PBEsol on HSE06 geometries run on theta-Al2O3 [C2/m], Ga on Al's site next to Si on Al's site, charge 0, spin 1/2, on the Al site with 4 O at a mean 1.77 Å and the Al site with 4 O at a mean 1.77 Å, about C1 symmetry (remark: this charge is never the stable one) finished: net spin on all the Al atoms = 0.08 electrons, net spin on all the Ga atoms = 0.22 electrons, net spin on all the O atoms = 0.48 electrons, net spin on all the Si atoms = 0.22 electrons